Computed values

[r2SCAN] TiC (Fm3̄m), vacancy-mediated Be diffusion, replacing titanium, with a titanium-site vacancy as its partner: Bader charge of Be (at the transition state) = 1.68 e, magnetic moment of Be (at the transition state) = 0 μB, relaxation volume (at the transition state) = 3.2 Å³, shortest Be-C distance (at the transition state) = 1.89 Å
[r2SCAN] SiC (F4̄3m), sulfur on the carbon sublattice at the C-core 30° Shockley partial dislocation, Burgers vector 1/6⟨112⟩, line along ⟨110⟩, glide plane (111), core structure: glide set, with its core atoms paired along the line, one defect per 12.3 Å of line (remark: this method missed its lab check in Si): binding energy to the dislocation (positive if they attract, Fermi level 0.49 eV above the valence band) = 1.00 eV, binding energy to the dislocation (positive if they attract, Fermi level 1.72 eV above the valence band) = 3.00 eV
[RPBE] 2H-WSe₂ (P6₃/mmc), Vac_W–Hᵢ, 2H polytype, at the measured lattice, charge -2, Cs but nearly C2v symmetry, local vibrational mode: the 2nd highest of 3, an asymmetric W-H-W stretch: harmonic wavenumber = 1182 cm-1
[RPBE] Sn diffusion along the coincidence interface of Mo(110) with Ti-terminated TiN(111), commensurate 14:13 interface supercell, rotated 0.8°, TiN strained 0.2%/-2.7% (remark: the same calculation in r2SCAN missed its lab check; an idealized interface): energy of the substitutional Sn above the most stable state of Sn there = 0.00 eV, energy of the pair of substitutional Sn and a vacancy on Mo sites above the most stable state of Sn there = 1.89 eV
[r2SCAN+rVV10 on rescaled r2SCAN geometries] V₂AlC (P6₃/mmc), nitrogen trapped by the vanadium vacancy, N coordinated by 3 Al and 2 V, vacancy formation energy included, N referenced to N₂ gas and removed V to elemental V (remark: not checked against measurements): solution energy (without zero-point energy) = 2.84 eV, solution energy (with zero-point energy from r2SCAN) = 2.87 eV
[optB88-vdW//rev-vdW-DF2] the reaction MoBr4* + SiCl3* → MoBr3* + SiBrCl3* on Si-terminated hexagonal MoSi2(10-11) (remark: the same calculation in rev-vdW-DF2 missed its lab check; the surface itself rearranges): activation barrier from the separately adsorbed reactants = 1.71 eV
[r2SCAN+rVV10] β-Si₃N₄(0001) surface terminated with 6.0 NH₂ and 6.0 NH per nm², band of the rock of NH2 bonded to Si (the higher in wavenumber of 2 such; one mode per cell) at the reacting site after the step Ru(dmbd)(CO)3 → Ru(dmbd)(CO)2* + CO (dmbd = 2,3-dimethylbutadiene), 1.5 nm² supercell (remark: such values missed their lab check in r2SCAN+rVV10; the product may have lower forms; less sure, as it couples to atoms that were held): harmonic wavenumber = 903 cm-1, harmonic wavenumber with D in place of H = 740 cm-1
[transition-state theory on r2SCAN+rVV10] isolated H adatom on clean anatase TiO₂(101) (remark: this method missed its lab check on barriers): rate per path of hopping in the second easiest direction (25 °C) = 3.7e-08 s⁻¹, rate per path of hopping in the second easiest direction (100 °C) = 0.00048 s⁻¹, rate per path of hopping in the second easiest direction (250 °C) = 24 s⁻¹, rate per path of hopping in the second easiest direction (400 °C) = 9600 s⁻¹
[r2SCAN] an extra Co atom in amorphous AlN, charge +3, mean over cells' lowest sites (remark: a learned potential made the glass; an electronic state is unsure; charge or spin leaves the guest in some cells): Bader charge of Co = 0.97 e, net spin moment = 2 μB
[r2SCAN] VAl3 (I4/mmm), D022 structure, in shear on (001) along [110], other stresses relaxed (remark: not checked against measurements; run without spin, though a magnetic state lies lower at the highest stress; approximate; only a few wavevectors were tested): true stress at the first instability (by a soft phonon) = 17.7 GPa, engineering shear strain at the first instability = 19.1 %
[DD-PBE0 on HSE06 geometries] c-In₂O₃, Ge_In–Mg_In, charge +1, spin 1/2, on the In site with 6 O at a mean 2.18 Å and the In site with 6 O at a mean 2.19 Å, about C1 symmetry, nucleus: In with 6 O at 2.14 to 2.27 Å, 4.59 Å from the atom with the most spin (remark: a lower, rearranged state exists): quadrupole coupling eQVzz/h of ¹¹⁵In = 108 MHz, net spin on the atom (in its Voronoi cell) = 0.001 electrons
[PBEsol] W diffusion along the coincidence interface between Rh (111) and the Ta-terminated (0001) face of WC-type TaN, commensurate 16:13 interface supercell, rotated 13.9°, TaN strained 1.5%/1.5% (remark: the same calculation in r2SCAN missed its lab check; an idealized interface; metastable, as the host can rebuild around the defect): segregation energy from its most stable site in bulk Rh (negative if bound) = 0.17 eV
[r2SCAN+rVV10] otherwise clean Si0.25Ge0.75(001)-2×1, band of the bend of SiH bonded to three Ge (2 modes per cell) at the reacting site before the step H* + H* → H2(g) (at neighbouring atoms of two dimers in one row (Si-H and Si-H)), 2.5 nm² supercell: harmonic wavenumber (intensity-weighted mean) = 608 cm-1, harmonic wavenumber with D in place of H = 446 cm-1
[LAK on r2SCAN geometries] amorphous In-Ga-Zn-O (In:Ga:Zn = 3:2:1), O atom (bonded to 2 In and 1 Ga at 1.83 to 2.22 Å), defect-free, melt-quenched sample 6 (remark: such values missed their lab check; a learned potential made the glass): quadrupole coupling C_Q of ¹⁷O = 4.86 MHz
[transition-state theory with Eckart tunneling on PW6B95-D3(BJ)//ωB97X-D3(BJ)] gas-phase reaction MoBr₄ + CH₃OH → Mo(CH₃O)Br₃ + HBr (remark: the same calculation in ωB97M-V missed its lab check on rates): log10 of the rate constant in cm³ molecule⁻¹ s⁻¹ (100 °C, high-pressure limit) = -16.6, log10 of the rate constant in cm³ molecule⁻¹ s⁻¹ (200 °C, high-pressure limit) = -16.0, log10 of the rate constant in cm³ molecule⁻¹ s⁻¹ (300 °C, high-pressure limit) = -15.5, log10 of the rate constant in cm³ molecule⁻¹ s⁻¹ (400 °C, high-pressure limit) = -15.2
[PBEsol on rescaled RPBE geometries] Ni (Fm-3m), interstitial I, ferromagnetic, another low site, I takes a site of Ni and pushes that atom out, I next to 12 Ni, host Ni displaced off the lattice sites, 0.36 Å from the nearest ideal Ni site (remark: not checked against measurements; the lowest interstitial has a host atom off its site, which may take a high barrier to reach; the small cell strains the interstitial, raising its energy): relative energy (above RPBE's most stable site, which has I next to 12 Ni, host Ni displaced off the lattice sites; without zero-point energy) = 0.16 eV
[r2SCAN on HSE06 geometries] cubic BN, C_B–O_N, charge +1, spin 1/2, about C3v symmetry, nucleus: N with 4 B at 1.54 to 1.56 Å, 3.72 Å from the atom with the most spin, mean of 3 alike: quadrupole coupling eQVzz/h of ¹⁴N = 0.10 MHz, net spin on the atom (in its Voronoi cell) = 0.008 electrons
[one-shot HSE06 on r2SCAN+rVV10 orbitals and geometries] a free-standing (112) film of 8 cation layers cut from tetragonal (P42/nmc) HfO2, indexed on a 3.6 × 3.6 × 5.2 Å cell, with 4 H2O taken up on each face per 36 Å² cell (remark: not checked against measurements; the bare film is only metastable; it may have no barrier to the lower form; sensitive to the arrangement of H; only metastable): change in ionisation energy from the bare film (from the bulk band edge, mean of both faces) = 0.00 eV
[RPBE at r2SCAN's lattice] HfZrO4 (Pc), C on O's site next to C on O's site, polar orthorhombic phase, Hf and Zr in alternate (001) planes, charge +4, at a 4-fold site of O, C1 symmetry, local vibrational mode: the 3rd highest of 4 (remark: its lab check passed, but had no case like this; the structure may be metastable in r2SCAN): harmonic wavenumber = 918 cm-1
[r2SCAN+rVV10] 7 at.% F-doped silica glass (SiOF) modeled as Si₃₆F₈O₆₈, reaction Si-O + H2S → Si-SH + H-O of one molecule with one Si-O bond, reactant state with the molecule at the site, one scissile bond of 1.63 Å picked for a low-energy TS, attacked Si centre bearing 4 O, departing O bearing 2 Si at 132° to the scissile bond (remark: the glass is a bond-switching model): Bader charge of the attacked Si = 3.27 e, Bader charge of the leaving O = -1.62 e, Bader charge of the molecule's S = 0.02 e, Bader charge of the transferred H = 0.01 e
[scalar-relativistic r2SCAN] Hf–Tl pair (neutral atoms, isolated), lowest-energy state found, zero impact parameter, as a function of c.m. collision energy (remark: not checked against measurements): distance of closest approach (at 300 eV) = 1.018 Å, distance of closest approach (at 1000 eV) = 0.776 Å, distance of closest approach (at 3000 eV) = 0.587 Å
[dielectric-dependent r2SCAN hybrid on r2SCAN geometries] Si (Fd-3m), interstitial Au at the 90° Shockley partial, Burgers vector 1/6⟨112⟩, line along ⟨110⟩, glide plane (111), core structure: glide set, with the single-period reconstruction, one defect per 15.4 Å of line (remark: the same calculation in r2SCAN missed its lab check; the clean core has a lower form, which was corrected for): binding energy to the dislocation (positive if they attract, charge +1) = 1.50 eV
[harmonic transition-state theory on RPBE//rev-vdW-DF2] CH₃CH₂OH* → CH₃CHOH* + H* on Ru(0001) precovered with 2.9 tmm nm⁻², 1.02 nm² cell, tmm: trimethylenemethane: log10 of the forward rate constant in s⁻¹ (200 °C) = -15.4, log10 of the forward rate constant in s⁻¹ (300 °C) = -10.8, log10 of the forward rate constant in s⁻¹ (400 °C) = -7.6, log10 of the backward rate constant in s⁻¹ (300 °C, per site at unit coverages) = 7.2, log10 of the reaction probability per collision from the gas (300 °C, if the layer doesn't block it) = -27.4
[r2SCAN] amorphous In-Ga-Zn-O (In:Ga:Zn = 1:4:1), O atom (bonded to 3 Ga; 3.75 Å from the defect) at an O vacancy holding one H (charge +1; as H on metal; the missing O was bonded to 2 Ga; nearest metals Ga at 1.8 Å, Ga at 2.4 Å, Zn at 2.7 Å, Ga at 2.9 Å and Zn at 3.0 Å) (remark: such values missed their lab check; a learned potential made the glass): quadrupole coupling C_Q of ¹⁷O = 5.07 MHz, field-gradient asymmetry η = 0.79